At the ωB97M-V/SMD//B3LYP-D4 level, the aqueous oxidation of the Ge-Ge bond of GeH(GeH3)2-GeH3 (a cluster model of germanium) by peracetic acid with HF (3 further explicit waters, etchant at 1 mol/L, its parts already together, one-step oxidation) (remark: this method missed its lab check; B3LYP-D4 and ωB97M-V disagree, so the saddle may be misplaced; probably too high, as this functional overestimates saddles with a long O-O bond; ωB97M-V's barriers for Ge and SiGe are far above those from measured etch rates) shows a gas-phase electronic energy component of the Gibbs free energy of activation at 25 °C of 132.9 kJ mol⁻¹, an implicit-solvent correction to the activation free energy at 25 °C of -31.3 kJ mol⁻¹, a contribution of the zero-point energy change to the free energy of activation at 25 °C of -3.4 kJ mol⁻¹, a thermal enthalpy term in the activation free energy at 25 °C of 6.9 kJ mol⁻¹ and an entropic barrier −TΔS‡ at 25 °C of 41.4 kJ mol⁻¹.

At the RPBE//r2SCAN+rVV10 level, the reaction Pb (adatom) + Si (top layer) → Pb (top layer) + Si (adatom) (incorporation of an adatom) on adsorbate-free Si(001)-(2×1) strained biaxially by +3.0% in the surface plane (2.51 nm² cell) (remark: not checked against measurements) shows a reaction energy for incorporation (negative = exothermic) of 0.41 eV.